Calculated properties

[PBEsol] In2Te in P-3m1, No. 164, substitutional Bi impurity at the Te site, 1 in 9 (remark: doubtful): N(E) within ~0.4 eV of E_F = 0.297 states/eV per atom
[HSE06] TaPt7 in C2/m, No. 12: N(E) within ~0.4 eV of E_F = 0.532 states/eV per atom
[AM05] D019 Fe3Sn in P6_3/mmc, No. 194, substitutional Pt impurity at the Sn site, 1 in 6: N(E) within ~0.4 eV of E_F = 0.823 states/eV per atom, spin polarization near the Fermi level = -29.82 %, maximum site-projected spin moment = 2.476 Bohr magnetons
[r2SCAN+SOC] CaTiSb2 in R-3m, No. 166, substitutional Zr impurity at the Ti site, 1 in 7: N(E) within ~0.4 eV of E_F = 0.400 states/eV per atom
[PBEsol] YNiZn4 in P-6m2, No. 187, substitutional Cd impurity at the Zn site (6-fold site), 1 in 24: N(E) within ~0.4 eV of E_F = 0.532 states/eV per atom
[AM05] Si11C in P3m1, No. 156, substitutional Ge impurity at the C site, 1 in 4: N(E) within ~0.4 eV of E_F = 0.084 states/eV per atom
[SCAN+rVV10] L12 Ag3In: N(E) within ~0.4 eV of E_F = 0.284 states/eV per atom
[r2SCAN+SOC] Ta3Nb5 in P4/mmm, neutral Ta vacancy (site 2 of 2), 32-atom cell: N(E) within ~0.4 eV of E_F = 1.317 states/eV per atom
[PBEsol] Mg2YCu2Ge2 in R-3m, No. 166, substitutional As impurity at the Ge site, 1 in 14: N(E) within ~0.4 eV of E_F = 0.223 states/eV per atom
[PBEsol] Au2CuSn3 in P2_1/m, No. 11, substitutional Mn impurity at the Cu site, 1 in 4: N(E) within ~0.4 eV of E_F = 0.405 states/eV per atom, spin polarization near the Fermi level = -11.26 %, net spin magnetic moment per cell = 2.712 Bohr magnetons, maximum site-projected spin moment = 2.842 Bohr magnetons
[HSEsol] YPd4Zn8 in C2/m: N(E) within ~0.4 eV of E_F = 0.365 states/eV per atom
[rMS-RPBEl] WTi3O8 in Immm, No. 71, neutral Ti vacancy (site 2 of 2), 36-atom cell: N(E) within ~0.4 eV of E_F = 0.281 states/eV per atom, spin polarization near the Fermi level = 37.74 %, net spin magnetic moment per cell = 1.966 Bohr magnetons, maximum site-projected spin moment = 0.469 Bohr magnetons
[BEEF-vdW] Ba2AgGa3 in Fmmm, No. 69, substitutional Rb impurity at the Ba site (next to 2 Ag and 10 Ga), 1 in 8: N(E) within ~0.4 eV of E_F = 0.709 states/eV per atom
[r2SCAN+SOC] Sr2Au3CuGa4 in C222, No. 21, neutral Au vacancy (4-fold site), 30-atom cell: N(E) within ~0.4 eV of E_F = 0.424 states/eV per atom
[PBEsol] Zr3TaSi4C8 in P1, No. 1: N(E) within ~0.4 eV of E_F = 0.194 states/eV per atom, TaSiC2–ZrSiC2 mixing energy (Cm endmembers as reference) = -10.18 meV per atom
[PBEsol] V5S4 in I4/m, No. 87, substitutional Li impurity at the vanadium site (7-fold site), 1 in 15 (remark: doubtful: the average over energy may be far from the value at the Fermi level itself, and can even change the other way): N(E) within ~0.4 eV of E_F = 0.580 states/eV per atom
[r2SCAN+SOC] IrSn2 in Fm-3m, No. 225, substitutional Be impurity at the Sn site, 6.25% Be: N(E) within ~0.4 eV of E_F = 0.442 states/eV per atom
[PBEsol] cubic Laves phase HfCo2, substitutional Ni impurity at the Co site, 1 in 16: N(E) within ~0.4 eV of E_F = 1.265 states/eV per atom, spin polarization near the Fermi level = -15.60 %, net spin magnetic moment per cell = 4.88 Bohr magnetons, maximum site-projected spin moment = 0.384 Bohr magnetons
[HSE06] Ba4RhO6 in I4/mmm, No. 139, neutral O vacancy (next to 1 Rh), 33-atom cell (remark: doubtful: the run may have ended in a false, metastable or unconverged electronic or spin state): N(E) within ~0.4 eV of E_F = 0.136 states/eV per atom
[PBEsol+U] Pt3Pd3Zn in P63/m: N(E) within ~0.4 eV of E_F = 1.274 states/eV per atom
[r2SCAN+SOC] Pt9AuCu2 in P4/mmm, No. 123, substitutional In impurity at the Au site, 1 in 4: N(E) within ~0.4 eV of E_F = 0.834 states/eV per atom
[r2SCAN+SOC] BaCaGa2Si2 in P6_3/mmc, No. 194, neutral Ba vacancy, 36-atom cell: N(E) within ~0.4 eV of E_F = 0.326 states/eV per atom
[PBEsol] Ag9Zn2Al in P4/mmm, neutral Ag vacancy (site 3 of 4), 24-atom cell: N(E) within ~0.4 eV of E_F = 0.290 states/eV per atom
[OFR2] K2AuBr4 in P4/mmm, No. 123: N(E) within ~0.4 eV of E_F = 0.315 states/eV per atom
[OFR2] FeAl6Si2 in P-62m: N(E) within ~0.4 eV of E_F = 0.371 states/eV per atom
[vdW-DF2] NiCu in Pnma, No. 62: N(E) within ~0.4 eV of E_F = 1.271 states/eV per atom, spin polarization near the Fermi level = -2.38 %, maximum site-projected spin moment = 0.032 Bohr magnetons
[HSE06] NaCd4As3 in R-3m, No. 166, substitutional Bi impurity at the Cd site (4-fold site), 1 in 16: N(E) within ~0.4 eV of E_F = 0.135 states/eV per atom
[SCAN] HfTiPt2Se8 in P2/m, No. 10: N(E) within ~0.4 eV of E_F = 0.204 states/eV per atom
[PBEsol] Zr3V2C5 in C2/m, No. 12, neutral Zr-on-vanadium antisite, 30-atom cell: N(E) within ~0.4 eV of E_F = 0.362 states/eV per atom
[PBEsol] Ga7Al3 in P-1, neutral Ga vacancy (site 3 of 4), 30-atom cell (remark: doubtful): N(E) within ~0.4 eV of E_F = 0.355 states/eV per atom
[HSE06] Ca3RhGa3Ge2 in P-62m, No. 189, neutral Ge vacancy, 27-atom cell: N(E) within ~0.4 eV of E_F = 0.393 states/eV per atom
[PBEsol] Sc2Co2Si in C2/m, No. 12: N(E) within ~0.4 eV of E_F = 0.931 states/eV per atom